LDA run on ZrTiO4 [C2/m], (100) surface, 18.2 Å film (remark: doubtful: it includes the strain energy of another functional's geometry) finished: surface energy = 1.01 J/m²
MACE-MPA-0 (machine-learned potential) run on ZnO [P42/mnm], (100) surface, 11.0 Å film finished: surface energy = 0.57 J/m²
PBE run on orthorhombic CoFe(0 1 0) surface [Cmme, #67], 8.1 Å film finished: surface energy = 2.28 J/m²
PET-MAD-S 1.6 (machine-learned potential) run on scheelite-type YVO4 [I41/a], (001) surface, 11.3 Å film finished: surface energy = 0.83 J/m²
LDA run on trigonal Ni2AuInBi(11-20) surface [P3m1, #156], 8.7 Å film (remark: doubtful: it includes the strain energy of another functional's geometry) finished: surface energy = 1.33 J/m²
PET-MAD-S 1.6 (machine-learned potential) run on hexagonal Ba2Li2CS(11-20) surface [P-6m2, #187], 6.2 Å film finished: surface energy = 0.54 J/m²
r²SCAN run on rhombohedral Cu4Al3(11-20) surface [R-3m, #166], 4.0 Å film (remark: doubtful: it includes the strain energy of another functional's geometry) finished: surface energy = 1.36 J/m²
r²SCAN run on alpha-LiBi(1 1 0) surface, 14.1 Å film (remark: doubtful: it includes the strain energy of another functional's geometry) finished: surface energy = 0.42 J/m²
LDA run on rock salt CaSe(0 0 1) surface [Fm-3m, #225], 11.8 Å film (remark: doubtful: it includes the strain energy of another functional's geometry) finished: surface energy = 0.55 J/m²
r²SCAN run on orthorhombic HfGe2(0 0 1) surface [Cmcm, #63], 5.6 Å film finished: surface energy = 1.41 J/m²
PET-OMat-S (machine-learned potential) run on orthorhombic IrNiGeSi(1 0 0) surface [Pmn21, #31], 5.3 Å film finished: surface energy = 1.65 J/m²
PW91 run on In2AlP2Sb [Imm2], (010) surface, 4.2 Å film (remark: doubtful: it includes the strain energy of another functional's geometry) finished: surface energy = 0.45 J/m²
PET-OMat-S (machine-learned potential) run on MgO(1 1 0) surface, 4.5 Å film finished: surface energy = 2.27 J/m² [experimental value: MgO (Fm-3m): mean surface energy 1 J/m² (298 K, in vacuum or inert gas)]
PBE run on CdSiN2 [R3m], (11-20) surface, 7.9 Å film finished: surface energy = 0.28 J/m²
optB88-vdW run on tetragonal In5P4Sb(1 0 0) surface [I-4m2, #119], 4.3 Å film (remark: doubtful: it includes the strain energy of another functional's geometry) finished: surface energy = 0.56 J/m²
PBE run on SiO2 [Pna21], (010) surface, 10.6 Å film (remark: doubtful: it includes the strain energy of another functional's geometry) finished: surface energy = 1.87 J/m² [experimental value: SiO2 (phase not stated): mean surface energy 0.307 J/m² (silica)]
PBE+D4 run on tetragonal Li4NH(0 0 1) surface [I41/a, #88], 9.8 Å film finished: surface energy = 0.91 J/m²
PBE run on tetragonal HfZrO4(1 0 0) surface [I-4m2, #119], 6.0 Å film finished: surface energy = 0.93 J/m²
PBE run on Ru(0001) surface, 17.0 Å film finished: surface energy = 2.60 J/m²
PET-OMat-S (machine-learned potential) run on zinc blende BP(1 1 0) surface [F-43m, #216], 6.4 Å film finished: surface energy = 1.92 J/m²
LDA run on hexagonal Mn3Ir(10-10) surface [P63/mmc, #194], 8.8 Å film (remark: doubtful: it includes the strain energy of another functional's geometry) finished: surface energy = 3.33 J/m²
rSCAN run on hexagonal close-packed Li(0001) surface, 5.1 Å film finished: surface energy = 0.49 J/m²
PET-OMat-S (machine-learned potential) run on Pb2SSe [R-3m], (11-20) surface, 6.4 Å film finished: surface energy = 0.52 J/m²
EAM (force field) run on tetragonal PtPd2(0 0 1) surface [I4/mmm, #139], 17.8 Å film finished: surface energy = 1.39 J/m²
r²SCAN run on trigonal EuZn2PAs(11-20) surface [P3m1, #156], 6.1 Å film (remark: doubtful: it includes the strain energy of another functional's geometry) finished: surface energy = 0.81 J/m²
PBEsol run on orthorhombic LiAuAsCl(0 1 0) surface [Pmmn, #59], 14.3 Å film finished: surface energy = 0.46 J/m²
MACE-MPA-0 (machine-learned potential) run on trigonal ScYAlN3(11-20) surface [P3m1, #156], 7.9 Å film finished: surface energy = 1.88 J/m²
PBE run on hexagonal close-packed Pd(0001) surface, 9.1 Å film finished: surface energy = 1.23 J/m² [experimental value: Pd (fcc, Fm-3m): mean surface energy 2.1 J/m²]
PBE run on trigonal CoNiAs2(11-20) surface [P-3m1, #164], 5.4 Å film finished: surface energy = 1.14 J/m²
PBEsol run on B33 HfNi(0 1 0) surface [Cmcm, #63], 19.4 Å film finished: surface energy = 1.90 J/m²
SevenNet-0 (machine-learned potential) run on MoTiC2 [P-6m2], (11-20) surface, 3.6 Å film finished: surface energy = 1.89 J/m²
r²SCAN run on rosiaite-type CaSb2O6(11-20) surface, 8.0 Å film finished: surface energy = 1.50 J/m²